{"formula": "Sc2Ni4P3", "sg": "P-62m", "xc": "r2SCAN meta-GGA", "states at the Fermi level per eV per atom of its element (Sc 3d)": 0.35, "states at the Fermi level per eV per atom of its element (Ni 3d)": 0.54, "states at the Fermi level per eV per atom of its element (P 3p)": 0.24}
{"formula": "Ba2ZnFeO6", "sg": "Fm-3m", "xc": "r2SCAN+U", "states at the Fermi level per eV per atom of its element (Ba 5d)": 0.037, "states at the Fermi level per eV per atom of its element (Zn 3d)": 0.082, "states at the Fermi level per eV per atom of its element (Fe 3d)": 0.055, "states at the Fermi level per eV per atom of its element (O 2p)": 0.89}
{"formula": "AgAuTe", "sg": "F-43m", "xc": "r2SCAN meta-GGA", "states at the Fermi level per eV per atom of its element (Ag 4d)": 0.004, "states at the Fermi level per eV per atom of its element (Au 5d)": 0.032, "states at the Fermi level per eV per atom of its element (Te 5s)": 0.00, "states at the Fermi level per eV per atom of its element (Te 5p)": 0.10}
{"formula": "MgZrAg2", "sg": "P4/mmm", "xc": "r2SCAN meta-GGA", "states at the Fermi level per eV per atom of its element (Zr 4d)": 1.22, "states at the Fermi level per eV per atom of its element (Ag 4d)": 0.063}
{"formula": "Sr3Mg7Zn4", "sg": "C2/m", "xc": "r2SCAN meta-GGA", "states at the Fermi level per eV per atom of its element (Sr 4d)": 1.04, "states at the Fermi level per eV per atom of its element (Zn 3d)": 0.005}
{"formula": "Ba6P2I3Cl", "sg": "C2/m", "xc": "r2SCAN+rVV10", "states at the Fermi level per eV per atom of its element (Ba 5d)": 0.74, "states at the Fermi level per eV per atom of its element (P 3p)": 0.048, "states at the Fermi level per eV per atom of its element (I 5p)": 0.032, "states at the Fermi level per eV per atom of its element (Cl 3p)": 0.017}
{"formula": "Li2Mg2NiPtIn2", "sg": "P-4m2", "xc": "r2SCAN meta-GGA", "states at the Fermi level per eV per atom of its element (Ni 3d)": 0.56, "states at the Fermi level per eV per atom of its element (Pt 5d)": 0.22, "states at the Fermi level per eV per atom of its element (In 5s)": 0.052, "states at the Fermi level per eV per atom of its element (In 5p)": 0.63}
{"formula": "B2 RuGa", "sg": "Pm-3m", "xc": "r2SCAN meta-GGA", "states at the Fermi level per eV per atom of its element (Ru 4d)": 1.57, "states at the Fermi level per eV per atom of its element (Ga 4s)": 0.011, "states at the Fermi level per eV per atom of its element (Ga 4p)": 0.13}
{"formula": "Ba6Pt3Sb", "sg": "P2_1/m", "xc": "r2SCAN meta-GGA", "states at the Fermi level per eV per atom of its element (Ba 5d)": 0.52, "states at the Fermi level per eV per atom of its element (Pt 5d)": 0.045, "states at the Fermi level per eV per atom of its element (Sb 5s)": 0.025, "states at the Fermi level per eV per atom of its element (Sb 5p)": 0.19}
{"formula": "LaYNi2B2N2", "sg": "P4mm", "xc": "r2SCAN meta-GGA", "states at the Fermi level per eV per atom of its element (La 5d)": 0.44, "states at the Fermi level per eV per atom of its element (La 4f)": 0.081, "states at the Fermi level per eV per atom of its element (Y 4d)": 0.46, "states at the Fermi level per eV per atom of its element (Ni 3d)": 0.57, "states at the Fermi level per eV per atom of its element (B 2p)": 0.29, "states at the Fermi level per eV per atom of its element (N 2p)": 0.13}
{"formula": "RuRh2Pt2", "sg": "Immm", "xc": "r2SCAN meta-GGA", "states at the Fermi level per eV per atom of its element (Ru 4d)": 1.24, "states at the Fermi level per eV per atom of its element (Rh 4d)": 1.27, "states at the Fermi level per eV per atom of its element (Pt 5d)": 1.01}
{"formula": "ZrVAl6", "sg": "P4/mmm", "xc": "r2SCAN meta-GGA", "states at the Fermi level per eV per atom of its element (Zr 4d)": 0.56, "states at the Fermi level per eV per atom of its element (V 3d)": 0.92, "states at the Fermi level per eV per atom of its element (Al 3p)": 0.074}
{"formula": "Na4Np3ZrS8", "sg": "R-3m", "xc": "r2SCAN meta-GGA", "states at the Fermi level per eV per atom of its element (Np 6d)": 0.20, "states at the Fermi level per eV per atom of its element (Np 5f)": 0.16, "states at the Fermi level per eV per atom of its element (Zr 4d)": 1.09, "states at the Fermi level per eV per atom of its element (S 3p)": 0.044}
{"formula": "Sn3Te3Se", "sg": "P2_1/m", "xc": "r2SCAN+rVV10", "states at the Fermi level per eV per atom of its element (Sn 5s)": 0.20, "states at the Fermi level per eV per atom of its element (Sn 5p)": 0.12, "states at the Fermi level per eV per atom of its element (Te 5s)": 0.009, "states at the Fermi level per eV per atom of its element (Te 5p)": 0.47, "states at the Fermi level per eV per atom of its element (Se 4p)": 0.21}
{"formula": "CaMg9Ga3", "sg": "C2/m", "xc": "r2SCAN meta-GGA", "states at the Fermi level per eV per atom of its element (Ca 3d)": 0.64, "states at the Fermi level per eV per atom of its element (Ga 4s)": 0.082, "states at the Fermi level per eV per atom of its element (Ga 4p)": 0.40}
{"formula": "MnPtZn2", "sg": "Fm-3m", "xc": "r2SCAN meta-GGA", "states at the Fermi level per eV per atom of its element (Mn 3d)": 0.37, "states at the Fermi level per eV per atom of its element (Pt 5d)": 0.18, "states at the Fermi level per eV per atom of its element (Zn 3d)": 0.007}
{"formula": "V2Mo5Cr", "sg": "Pbam", "xc": "r2SCAN meta-GGA", "states at the Fermi level per eV per atom of its element (V 3d)": 0.40, "states at the Fermi level per eV per atom of its element (Mo 4d)": 0.32, "states at the Fermi level per eV per atom of its element (Cr 3d)": 0.50}
{"formula": "Zn5Al7", "sg": "Pmm2", "xc": "r2SCAN meta-GGA", "states at the Fermi level per eV per atom of its element (Zn 3d)": 0.014, "states at the Fermi level per eV per atom of its element (Al 3p)": 0.27}
{"formula": "HfOsGe", "sg": "P-62m", "xc": "r2SCAN meta-GGA", "states at the Fermi level per eV per atom of its element (Hf 5d)": 0.42, "states at the Fermi level per eV per atom of its element (Os 5d)": 0.49, "states at the Fermi level per eV per atom of its element (Ge 4s)": 0.016, "states at the Fermi level per eV per atom of its element (Ge 4p)": 0.16}
{"formula": "Sc3ZrMn8", "sg": "P1", "xc": "r2SCAN meta-GGA", "states at the Fermi level per eV per atom of its element (Sc 3d)": 0.82, "states at the Fermi level per eV per atom of its element (Zr 4d)": 0.89, "states at the Fermi level per eV per atom of its element (Mn 3d)": 0.55}
{"formula": "PuFeAl", "sg": "C2/m", "xc": "r2SCAN meta-GGA", "states at the Fermi level per eV per atom of its element (Pu 6d)": 0.32, "states at the Fermi level per eV per atom of its element (Pu 5f)": 1.08, "states at the Fermi level per eV per atom of its element (Fe 3d)": 0.41, "states at the Fermi level per eV per atom of its element (Al 3p)": 0.18}
{"formula": "Ag2AuGeSe4", "sg": "I-4", "xc": "r2SCAN+rVV10", "states at the Fermi level per eV per atom of its element (Ag 4d)": 0.41, "states at the Fermi level per eV per atom of its element (Au 5d)": 0.83, "states at the Fermi level per eV per atom of its element (Ge 4s)": 0.014, "states at the Fermi level per eV per atom of its element (Ge 4p)": 0.051, "states at the Fermi level per eV per atom of its element (Se 4p)": 1.03}
{"formula": "Ca2Rh4PdAs3", "sg": "P-4m2", "xc": "r2SCAN meta-GGA", "states at the Fermi level per eV per atom of its element (Ca 3d)": 0.34, "states at the Fermi level per eV per atom of its element (Rh 4d)": 0.76, "states at the Fermi level per eV per atom of its element (Pd 4d)": 0.93, "states at the Fermi level per eV per atom of its element (As 4s)": 0.040, "states at the Fermi level per eV per atom of its element (As 4p)": 0.52}
{"formula": "NbMoB2", "sg": "Pmc2_1", "xc": "r2SCAN meta-GGA", "states at the Fermi level per eV per atom of its element (Nb 4d)": 0.65, "states at the Fermi level per eV per atom of its element (Mo 4d)": 0.81, "states at the Fermi level per eV per atom of its element (B 2p)": 0.11}